Computed values

compound & system & functional & remark & log10 of the rate constant of crossing the barrier in s⁻¹ (from the adsorbed state, 25 °C) & log10 of the rate constant of crossing the barrier in s⁻¹ (from the adsorbed state, 250 °C) & log10 of the rate constant of crossing the barrier in s⁻¹ (from the adsorbed state, 600 °C) \\
\hline
β-phase Si3N4 (10-10) surface functionalized with NH2 at 4.5 groups/nm² and NH at 4.5 groups/nm² & etch step (*N)3Si(NH2) + HF(g) + H2O(g) → (*N)3SiF + H2O(g) + NH3(g) (HF replacing NH2, with H2O as the proton's relay), periodic slab with a lateral area of 1.32 nm² & transition-state theory on rev-vdW-DF2//r2SCAN+rVV10 & r2SCAN+rVV10 missed its lab check on barriers; a proton is already shared or passed in the adsorbed state & -0.5 & 5.7 & 9.2 \\